CH₂CHCHN(CH₂)CH₂* on NiSi₂(111) (Si-terminated) with 7.8 O per nm² pre-adsorbed, slab cell with a surface area of 1.15 nm²; RPBE//rev-vdW-DF2 (remark: the same calculation in rev-vdW-DF2 missed its lab check on clean surfaces; the surface itself rearranges; the layer rearranges into a lower form than its reference; an adsorbed state may be short-lived; the search may have missed a lower arrangement of the layer; may include a further rebuilding of the surface); reaction energy to form it from the gases CH₄, NH₃ and H₂: 7.58 eV; weakening of adsorption relative to the clean surface (positive if weaker): 0.61 eV
atomic Si adsorbed on Si-terminated NbSi2(10-12) precovered with 3.9 N per nm², 1.53 nm² cell; rev-vdW-DF2 (remark: this method missed its lab check on clean surfaces; the surface itself rearranges; the layer rearranges into a lower form than its reference; the search may have missed a lower arrangement of the layer); energy of formation from SiH₄(g) and H₂(g): 0.04 eV; weakening of adsorption relative to the clean surface (positive if weaker): 0.37 eV
interstitial H in amorphous In-Ga-Sn oxide (In:Ga:Sn = 4:1:1), mean over 11 sites with 2 In around the site, Fermi level at the conduction band minimum, against ½H2; hybrid DFT (HSE06) (remark: a learned potential made the glass; not checked against measurements); formation energy E_form at net charge -1, using only hydride-type structures at net charge -1: 1.45 eV
HCO/Ru(0001) precovered with p-cymene at a density of 0.6 nm⁻², 1.59 nm² cell, cymene: p-cymene; optB88-vdW//rev-vdW-DF2 (remark: the same calculation in rev-vdW-DF2 missed its lab check on clean surfaces; an adsorbed state may be short-lived); reaction energy to form it from the gases CH₄, H₂O and H₂: 1.12 eV
N_O near the a-HfO₂/a-InGa₃Zn₂O₈ interface, 0.6 Å into the amorphous InGa3Zn2O8 from interface 1, at a site bonded to 1 Ga + 1 Hf + 1 Zn, Fermi level at the VBM of amorphous InGa3Zn2O8, against N2 molecules and O2 molecules; hybrid DFT (HSE06) (remark: one site in one model; includes a wider rearrangement of the stack; not converged with the cell's size; not checked against measurements); ΔH_f (q = +4): -5.66 eV; ΔH_f (q = +3): -3.63 eV; ΔH_f (q = +2): -1.17 eV; ΔH_f (q = +1): 1.57 eV
near-interfacial oxygen vacancy in the Si₂N₂O/Si(001) system, 0.3 Å from interface 1 on the amorphous Si₂N₂O side, bonded to 2 Si atoms, E_F at the valence-band top of Si, relative to molecular O₂; DFT (r2SCAN) (remark: one site in one model; not converged with the cell's size; not checked against measurements); ΔH_f (q = +2): 5.30 eV
Al(N(CH3)2)F adsorbed on Al-terminated D023-ZrAl3(110); rev-vdW-DF2 (remark: this method missed its lab check); formation energy (reference states: Al(s), CH₄(g), NH₃(g), HF(g), H₂(g)): -1.50 eV
Ta(NH3)Cp(CO)3 adsorbed on N-terminated ε-TaN(10-11); RPBE//rev-vdW-DF2 (remark: the same calculation in rev-vdW-DF2 missed its lab check; some starts fell apart, so it may be short-lived); formation energy (reference states: Ta(s), CH₄(g), H₂O(g), NH₃(g), H₂(g)): 10.47 eV
CH₂CCH on the Al/Cu-terminated (101) facet of the θ phase of CuAl₂; RPBE//rev-vdW-DF2 (remark: the same calculation in rev-vdW-DF2 missed its lab check); energy of formation from CH₄(g) and H₂(g): 4.49 eV
near-interfacial Ge_i defect in a heterostructure of HfO₂/SiO₂ on Si₀.₇₅Ge₀.₂₅(001) epitaxially strained to Si, 0.3 Å into the Si0.75Ge0.25 from interface 4, the lower (001) face of Si0.75Ge0.25 against SiO2, bonded to 3 Ge + 2 Si at charge +2, bonded to 1 Ge + 1 H + 1 Si at charge -1, Fermi level at the VBM of Si0.75Ge0.25, against Ge; hybrid DFT (HSE06) (remark: one site in one model; the defect moves or rebonds away from this site; not checked against measurements); ΔH_f (q = 0): 2.13 eV; ΔH_f (q = -1): 3.57 eV
Ir(C₂H₄) on N/Ir(111) at an N precoverage of 5.8 atoms/nm², slab cell with a surface area of 1.03 nm²; r2SCAN+rVV10//rev-vdW-DF2 (remark: the same calculation in rev-vdW-DF2 missed its lab check on clean surfaces); reaction energy of formation from solid iridium, gaseous CH₄ and gaseous H₂: 2.75 eV; weakening of adsorption relative to the clean surface (positive if weaker): 0.55 eV
CH₃C(CH)(CH₃)NH₂ adsorbed on the W (110) facet; RPBE//rev-vdW-DF2 (remark: the same calculation in rev-vdW-DF2 missed its lab check); reaction energy to form it from the gases CH₄, NH₃ and H₂: 3.16 eV
an interstitial N2 molecule in amorphous Ga-Zn oxide (Ga:Zn = 1:2), at a site beside a void where it rests at charge 0 as an N2 molecule, with N bonded to Zn at 2.33 Å, and N bonded to no metal, Fermi level at the conduction band minimum, against N2 gas; hybrid DFT (HSE06) (remark: a learned potential made the glass; not checked against measurements; without dispersion; one site in one model); charged-state formation energy (q = 0): 0.52 eV
CH₂OH on Mo(110) with 12.5 preadsorbed CO per nm², slab cell with a surface area of 1.12 nm²; rev-vdW-DF2 (remark: this method missed its lab check on clean surfaces); reaction energy to form it from the gases CH₄, H₂O and H₂: 1.49 eV; weakening of adsorption relative to the clean surface (positive if weaker): 1.02 eV
V_Ga near the Al₂SiO₅/GaN(0001) interface, 0.8 Å into the GaN from interface 1, the Ga face, (0001), of GaN against Al2SiO5, at a site bonded to 3 N + 1 O, Fermi level at the VBM of GaN, against α-Ga; hybrid DFT (HSE06) (remark: one site in one model; a hybrid's energy for a metal is a doubtful reference; not checked against measurements); ΔH_f (q = +1): 6.09 eV; ΔH_f (q = -1): 8.81 eV; ΔH_f (q = -2): 10.68 eV; ΔH_f (q = -3): 13.26 eV
Ga_Hf near the a-HfO₂/a-In₃GaZn₂O₈ interface, 1.9 Å into the amorphous HfO2 from interface 1, at a site bonded to 8 O, Fermi level at the VBM of amorphous In3GaZn2O8, against α-Ga and hcp Hf; HISS (remark: one site in one model; a hybrid's energy for a metal is a doubtful reference; not checked against measurements); ΔH_f (q = 0): 7.81 eV; ΔH_f (q = -1): 9.06 eV
Al(C2H5)2Cp adsorbed on Al-terminated Ni2Al3(10-11); rev-vdW-DF2 (remark: this method missed its lab check; an adsorbate's ring lies on the surface, and has nearly left its metal; some starts fell apart, so it may be short-lived); formation energy (against Al(C2H5)2Cp(g)): -2.05 eV; reaction energy of formation from solid aluminum, gaseous CH₄ and gaseous H₂: 6.58 eV
SiCl₃/Si-covered δ-Ni₂Si(100) (b < a < c, Ni-terminated, 15.3 Si/nm²), slab cell with a surface area of 1.05 nm²; RPBE//rev-vdW-DF2 (remark: the same calculation in rev-vdW-DF2 missed its lab check on clean surfaces); reaction energy to form it from the gases HCl, SiH₄ and H₂: -2.07 eV; weakening of adsorption relative to the clean surface (positive if weaker): 0.73 eV
nitrogen incorporated in place of oxygen in an amorphous oxide of In, Ga and Zn in the atomic ratio 2:2:1, in place of an O atom that was bonded to Ga at 1.85 and 1.86 Å and In at 2.25 Å, Fermi level at the bottom of the conduction band, with 1/2 N₂ and 1/2 O₂ as references; DD-PBE0 (remark: a learned potential made the glass; not checked against measurements, and a related check on crystals missed; one site in one model; includes a lasting rearrangement of the glass); charged-state formation energy (q = -1): 3.72 eV
interstitial O in amorphous InGaZnO4, at a site where it rests at charge 0 as a peroxide ion, with O bonded to Ga at 2.00 Å, Zn at 2.28 Å, and O bonded to Ga at 1.93 Å, Zn at 2.14 Å, In at 2.43 Å, Fermi level at the conduction band minimum, against ½O2; DD-PBE0 (remark: a learned potential made the glass; not checked against measurements, and a related check on crystals missed; a single hole may be bound too weakly; one site in one model); charged-state formation energy (q = -1): -0.42 eV
Hf(cyclo[CCHCHCHCH])(N(CH3)2)3 adsorbed on Si-terminated HfSi(210) (axes b < c < a); rev-vdW-DF2 (remark: this method missed its lab check; an adsorbate's ring lies on the surface, and has nearly left its metal); formation energy ΔE_f with respect to solid hafnium and gaseous CH₄, NH₃ and H₂: 6.47 eV
adsorbed Ni(PF₃) on Al-terminated NiAl(100); rev-vdW-DF2 (remark: this method missed its lab check); formation energy ΔE_f with respect to solid nickel and gaseous HF, PH₃ and H₂: -3.43 eV
Hf(N(CH3)2)(NH2)Cp adsorbed on Hf/N-terminated HfN(100); r2SCAN+rVV10//rev-vdW-DF2 (remark: the same calculation in rev-vdW-DF2 missed its lab check); formation energy ΔE_f with respect to solid hafnium and gaseous CH₄, NH₃ and H₂: 3.38 eV
CH₂OH on Rh(211) with 9.4 preadsorbed CO per nm², slab cell with a surface area of 1.07 nm²; optB88-vdW//rev-vdW-DF2 (remark: the same calculation in rev-vdW-DF2 missed its lab check on clean surfaces); reaction energy to form it from the gases CH₄, H₂O and H₂: 1.38 eV; weakening of adsorption relative to the clean surface (positive if weaker): 0.84 eV